Calculations on a substitutional Sn impurity at the In site (site 2 of 2) in tetragonal In3ZrSc12 (space group P4/mmm) (1 in 6) with DFT (r2SCAN) yield a lattice parameter a of 4.517 Å, a cell length c of 18.39 Å, an average bond length at the dopant site (12 nearest neighbors) of 3.215 Å and a ΔV_atom/V_atom of -0.148 %.